Simulation summary

Fe_6 on clean Ti-terminated TiN(111), minimum-energy configuration found, non-reacted with the surface by r2SCAN+rVV10 (remark: this method missed its lab check; the slab's magnetism may be an artefact; its magnetic state differs between methods) → energy released per atom when isolated adatoms aggregate into the cluster (positive if exothermic) 0.41 eV, energy required to detach a single atom from the cluster onto the bare surface as an isolated adatom 0.55 eV, energy per atom relative to the bulk metal 0.53 eV, energy released per atom on forming the adsorbed cluster from free gas-phase atoms (positive if exothermic) 4.36 eV, dissociation energy into adsorbed 4-atom and 2-atom clusters 0.85 eV, dissociation energy into adsorbed 3-atom and 3-atom clusters 0.62 eV
Ni_4/CH3–Si(111) (one CH3 on each top-layer Si atom), minimum-energy configuration found, non-reacted with the surface by r2SCAN+rVV10 (remark: this method missed its lab check; an atom lies within the surface; may include a change of the surface itself; includes the cost of raising sunken adatoms to the surface; the flat form isn't level) → energy released per atom when isolated adatoms aggregate into the cluster (positive if exothermic) -0.10 eV, energy required to detach a single atom from the cluster onto the bare surface as an isolated adatom -0.82 eV